Computed values

formula	symmetry	case	method	remark	surface energy per unit area [J/m²]	measured
AgTi2	I4/mmm	(101) facet, 11.4 Å thick	DFT-PBE	-	1.82	-
Cd2MgSeTe2	P3m1	(11-20) facet, 4.5 Å thick	PBEsol+D3	doubtful: it includes the strain energy of another functional's geometry	0.46	-
Ni3PtFe2	P4/mmm	(110) facet, 5.4 Å thick	MACE-MPA-0 (machine-learned potential)	-	2.18	-
MnP-type palladium monosilicide	-	(010) facet, 3.5 Å thick	PET-OMat-S (machine-learned potential)	-	1.16	-
rock-salt TiN	Fm-3m	(110) surface, 6.0 Å film	DFT-PBEsol	doubtful: it includes the strain energy of another functional's geometry	3.03	-
ZnMg2O3	P-3m1	(10-10) facet, 5.2 Å thick	rigid-ion Morse (force field)	-	2.55	-
Pb5Se4Te	C2/m	(100) facet, 12.6 Å thick	DFT-PBE	doubtful: it includes the strain energy of another functional's geometry	0.35	-
WZrCu2O6	R-3	(11-20) facet, 5.2 Å thick	PET-OMAD-S (machine-learned potential)	-	0.55	-
FeTaP	Pnma	(001) facet, 6.9 Å thick	DFT-PBEsol	doubtful	3.29	-
IrO2	P42/mnm	(100) surface, 4.5 Å film	DFT-PBEsol	-	2.13	-
Pb3Sn2Si3	P3m1	(11-20) facet, 4.4 Å thick	PET-OMat-S (machine-learned potential)	-	0.26	-
thortveitite-type Cd2As2O7	C2/m	(110) surface, 5.5 Å film	DFT-PBE	doubtful: it includes the strain energy of another functional's geometry	0.58	-
Ni2Cu3	C2/m	(001) surface, 3.9 Å film	DFT (LDA)	doubtful: it includes the strain energy of another functional's geometry	2.87	-
NaSbTe2	R-3m	(11-20) facet, 10.9 Å thick	MS2	doubtful: it includes the strain energy of another functional's geometry	0.39	-
CdCaAsBr	P-6m2	(11-20) facet, 4.8 Å thick	PET-OMAD-S (machine-learned potential)	-	0.13	-
CdLi4P2	R-3m	(11-20) facet, 8.7 Å thick	DFT (r2SCAN)	doubtful: it includes the strain energy of another functional's geometry	0.54	-
CsInTe3	P21/c	(010) surface, 6.6 Å film	PET-OMat-S (machine-learned potential)	-	0.07	-
NaK4Cl5	Immm	(010) facet, 6.2 Å thick	PET-OMAD-S (machine-learned potential)	-	0.12	-
Nb2Ti3N5	I4/mmm	(110) facet, 6.4 Å thick	PET-OMAD-S (machine-learned potential)	-	1.19	-
NiAl5	C2/m	(100) surface, 20.0 Å film	DFT (r2SCAN)	doubtful: it includes the strain energy of another functional's geometry	0.88	-
AuIn2Sn2	Fmm2	(010) surface, 4.9 Å film	DFT-PBEsol	-	0.50	-
TiNbC	P3m1	(11-20) surface, 4.6 Å film	DFT-PBEsol	-	2.98	-
bct indium	-	(100) facet, 16.8 Å thick	DFT-PBEsol	-	0.48	In (I4/mmm): mean surface energy 0.63 J/m² (generally measured just below melting point)
fluorite-type CoSi2	Fm-3m	(111) surface, 15.3 Å film	MACE-MPA-0 (machine-learned potential)	-	1.51	-